## NaLiMgCoF$_{6}$ in R3
rVV10+U results
remark: doubtful: it includes the strain energy of another functional's geometry
mixing energy relative to Li$_{2}$MgCoF$_{6}$ and Na$_{2}$MgCoF$_{6}$ in the R3 structure: 14.69 meV atom⁻¹